crystal, case, method, remark, spin degeneracy of the electronic ground state
gaseous W(NH2)3⁺, cation of: triamidotungsten, ωB97M-V//ωB97X-D3(BJ), a ground state's spin is unsure, 3
gaseous GaH(NH2)⁺, cation of: amidohydridogallium, ωB97M-V//ωB97X-D3(BJ), -, 1